Simulation summary

r2SCAN ΔSCF on r2SCAN+rVV10 geometries predicts that a surface Ru atom (bonded to 6 Al and 4 Ru, and to Si of the adsorbate; 0.1 Å above the adsorbate-free surface's top heavy atom) beside intact adsorbed SiH3 on clean RuAl(110) slab (at a coverage of 1.00/nm²) (remark: its lab check passed, but had no case like this; partly dissociated, with a bond stretched by over 18%; its calibration, in a metal, may not carry over; at best metastable, as a reacted form is lower) has a core-level Ru 3d5/2 binding energy (from the Fermi level, calibrated to one measured line) of 278.82 eV. RPBE ΔSCF on r2SCAN+rVV10 geometries predicts that a surface Ru atom (bonded to 2 H and 9 Ru, and to O of the adsorbate; level with the adsorbate-free surface's top heavy atom; one of 2 alike) beside intact adsorbed O3 on H_fcc/Ru(0001) at θ_H = 1 (at a coverage of 0.99/nm²) (remark: at best metastable, as a reacted form is lower; a bond of the surface opens) has a core-level Ru 3d5/2 binding energy (from the Fermi level, calibrated to one measured line) of 279.84 eV and a core-level Ru 3d5/2 binding-energy shift (relative to the substrate's own line) of -0.15 eV.